First-principles data

* SnZrS$_2$Te$_2$ (Pm, No. 6), two-dimensional (2D) nanosheet, 3 monolayers: r2SCAN (remark: doubtful) work function 5.61 eV
* BiInSe$_2$ (11$\bar{2}$0) surface (R3m, No. 160), 6.3 Å slab: HSE06 theoretical smallest direct gap 1.258 eV